Calculations on InGaN2(100) [wurtzite (11-20)] covered by SrMg2Sb2(0001) with r2SCAN+rVV10 with HSE06 band edges yield a valence offset (film less substrate) of 0.625 eV and a conduction offset (film less substrate) of 0.325 eV.

With r2SCAN+rVV10 with HSE06 band edges, we obtain for aluminum antimonide (110) covered by rhombohedral lanthanum aluminate (11-20) a valence offset (film less substrate) of -3.73 eV and a conduction offset (film less substrate) of -0.0425 eV.

With r2SCAN+rVV10 with HSE06 band edges, we obtain for tin dioxide (110) covered by rubidium bromide (110), lattice match 2 a valence offset (film less substrate) of -0.0442 eV and a conduction offset (film less substrate) of 2.46 eV.

With r2SCAN+rVV10 with HSE06 band edges, we obtain for silicon(111) covered by Ca4As2O(001) a valence offset (film less substrate) of -0.807 eV and a conduction offset (film less substrate) of -0.0634 eV.

Calculations on P-4m2 AlGaAs2(100) [zincblende (110)] on P42/mnm GeO2(110) with r2SCAN+rVV10 with HSE06 band edges yield a valence offset (film less substrate) of 2.57 eV and a conduction offset (film less substrate) of 0.568 eV.

With r2SCAN+rVV10 with HSE06 band edges, we obtain for Ca3GeO(100) covered by barium sulfide (100) a valence offset (film less substrate) of -3.47 eV and a conduction offset (film less substrate) of -1.02 eV.

With r2SCAN+rVV10 with HSE06 band edges, we obtain for rubidium selenide (110) covered by InGaP2(112) [zincblende (110)] a valence offset (film less substrate) of 0.892 eV and a conduction offset (film less substrate) of 0.0416 eV.

With r2SCAN+rVV10 with HSE06 band edges, we obtain for Pcca BiGaO3(001) on P31c Si3N4(10-10) a valence offset (film less substrate) of 0.182 eV and a conduction offset (film less substrate) of -3.02 eV.

Calculations on aluminum nitride (10-10) covered by thulium nitride (100) with r2SCAN+rVV10 with HSE06 band edges (remark: 4f levels left out) yield a valence offset (film less substrate) of 1.35 eV and a conduction offset (film less substrate) of -3.36 eV.

With r2SCAN+rVV10 with HSE06 band edges, we obtain for I4/mmm Ba2PbO4(001) on Fm-3m SnF3(100) a valence offset (film less substrate) of 0.0278 eV and a conduction offset (film less substrate) of -1.53 eV.

Calculations on Pnma Sb2Se3(100) on Pm-3m SrTiO3(100) with r2SCAN+rVV10 with HSE06 band edges yield a valence offset (film less substrate) of 1.44 eV and a conduction offset (film less substrate) of -0.551 eV.

Calculations on Cu2HgGeS4(001) covered by Sr3Ti2O7(001) with r2SCAN+rVV10 with HSE06 band edges yield a valence offset (film less substrate) of -1.16 eV and a conduction offset (film less substrate) of 1.21 eV.

Calculations on magnesium antimonide (10-11) covered by rhombohedral indium monoselenide (0001) with r2SCAN+rVV10 with HSE06 band edges yield a valence offset (film less substrate) of -1.75 eV and a conduction offset (film less substrate) of -1.14 eV.

With r2SCAN+rVV10 with HSE06 band edges, we obtain for barium metasilicate (001) covered by lithium orthoniobate (110) a valence offset (film less substrate) of 0.0187 eV and a conduction offset (film less substrate) of -0.957 eV.

Calculations on Ba2NF(01-12) covered by Ag2BaSnSe4(010), lattice match 2 with r2SCAN+rVV10 with HSE06 band edges yield a valence offset (film less substrate) of -0.136 eV and a conduction offset (film less substrate) of -1.10 eV.

With r2SCAN+rVV10 with HSE06 band edges, we obtain for CaMg2Bi2(0001) covered by zirconium disulfide (0001) a valence offset (film less substrate) of -1.73 eV and a conduction offset (film less substrate) of -0.630 eV.

With r2SCAN+rVV10 with HSE06 band edges, we obtain for lead sesquioxide (10-1) covered by calcium sulfide (100) a valence offset (film less substrate) of 0.594 eV and a conduction offset (film less substrate) of 2.00 eV.

Calculations on I-43d Bi4Ge3O12(100) on I-42d SiO2(001) with r2SCAN+rVV10 with HSE06 band edges yield a valence offset (film less substrate) of 1.29 eV.

Calculations on Pm-3m KMgF3(100) on Pm-3m KZnF3(100) with r2SCAN+rVV10 with HSE06 band edges yield a valence offset (film less substrate) of -1.26 eV and a conduction offset (film less substrate) of 2.16 eV.

Calculations on zirconium dichloride (0001) covered by arsenic telluride (100) with r2SCAN+rVV10 with HSE06 band edges yield a valence offset (film less substrate) of -0.392 eV and a conduction offset (film less substrate) of -1.09 eV.

Calculations on strontium titanate (110) covered by KLaO2(10-14) with r2SCAN+rVV10 with HSE06 band edges yield a valence offset (film less substrate) of 1.46 eV and a conduction offset (film less substrate) of 3.25 eV.

With r2SCAN+rVV10 with HSE06 band edges, we obtain for monoclinic bismuth vanadate (010) covered by thallium tetrafluoroaluminate (001) a valence offset (film less substrate) of 0.823 eV and a conduction offset (film less substrate) of 2.95 eV.

Calculations on Sb2Te2Se(0001) covered by KNdS2(0001) with r2SCAN+rVV10 with HSE06 band edges (remark: 4f levels left out) yield a valence offset (film less substrate) of 0.336 eV and a conduction offset (film less substrate) of 3.20 eV.

With r2SCAN+rVV10 with HSE06 band edges, we obtain for tungsten diselenide (0001) covered by neodymium oxide (01-11), lattice match 2 (remark: 4f levels left out) a valence offset (film less substrate) of -1.38 eV and a conduction offset (film less substrate) of 2.47 eV.